DFT results

r²SCAN+rVV10 with HSE06 band edges gives the BaCu2O2 (100) [I4_1/amd]/Si (110) [Fd-3m] interface, lattice match 4 a valence band step from Si to BaCu2O2 of -0.826 eV and a conduction band step from Si to BaCu2O2 of 0.643 eV.